A neutral N vacancy (VN) in HgZnC4N4S4 (P1) (28-atom simulation cell) was studied in PBEsol (remark: doubtful: it relaxed to a cell whose proportions differ from the given one's by over 8%), where its calculated largest energy gap near the Fermi level equals 1.305 eV and its calculated electronic gap between occupied and empty levels equals 0.406 eV.
Cd substituting for Mo in MoP2 (Cmc21) (1 in 12) was studied in rev-vdW-DF2 (remark: doubtful: it includes the strain energy of another functional's geometry), where its substitution energy equals 4.33 eV.